{"formula": "Tb2NiSi3", "sg": "P6/mmm", "case": "(21-31) surface, no spin", "xc": "r2SCAN meta-GGA", "surface formation energy [J/m²]": 1.62}